When a (010)-oriented surface of ZnAlNOF6 (Imma, No. 74) is calculated with r2SCAN+rVV10 (remark: perhaps lowered by a distortion), the surface energy γ is 0.39 J/m^2.

When AuRhO2 (R-3m, No. 166) is calculated with DFT-r2SCAN, the formation energy is -0.67 eV/atom.